{"formula": "Cu4Co", "sg": "C2/m, No. 12", "case": "(100) surface, 11.0 Å film", "xc": "MACE-MPA-0 (machine-learned potential)", "surface energy [J/m2]": 1.64}
{"formula": "orthorhombic platinum silicide", "sg": "Pnma, No. 62", "case": "(100) surface, 13.9 Å film", "xc": "PET-OMAD-S (machine-learned potential)", "surface energy [J/m2]": 1.62}
{"formula": "MoWNb", "sg": "Fmm2, No. 42", "case": "(010) surface, 4.6 Å film", "xc": "PET-OMat-S (machine-learned potential)", "surface energy [J/m2]": 2.63}
{"formula": "Ga4Na", "sg": "I4/mmm, No. 139", "case": "(100) surface, 8.4 Å film", "xc": "PBEsol", "surface energy [J/m2]": 0.68}
{"formula": "hexagonal niobium diboride", "case": "(10-11) surface, 8.3 Å film", "xc": "PBEsol", "surface energy [J/m2]": 2.18}
{"formula": "ScGaO3", "sg": "Pnma", "case": "(001) surface, 5.0 Å film", "xc": "r2SCAN", "surface energy [J/m2]": 1.64}
{"formula": "Ti3CN2", "sg": "I4/mmm", "case": "(001) surface, 19.1 Å film", "xc": "r2SCAN", "surface energy [J/m2]": 1.28}
{"formula": "Ga2S3", "sg": "Imm2", "case": "(100) surface, 12.6 Å film", "xc": "r2SCAN", "remark": "doubtful: it includes the strain energy of another functional's geometry", "surface energy [J/m2]": 0.44}